DFT results

According to LDA, Zn2SrF6 (C2/m, monoclinic) has an electron effective mass m* of 0.53 m0.

According to PBEsol, NiPtSi4 (R-3m, rhombohedral) has a formation enthalpy of -0.45 eV per atom.

At the vdW-DF2 level, VHfN2 (P-6, hexagonal) shows a density of states N(E) averaged over approximately E_F ± 0.4 eV of 0.720 states/eV per atom.

According to r²SCAN+SOC, SnAuBa (P6_3/mmc, hexagonal) (+1.5% biaxial strain in the (11-20) plane) has a density of states N(E) averaged over approximately E_F ± 0.2 eV of 0.909 states/eV per atom, a total energy per atom referenced to zero strain of 2.335 meV atom⁻¹ and a mean in-plane stress σ_∥ (positive = tensile) of 0.774 GPa.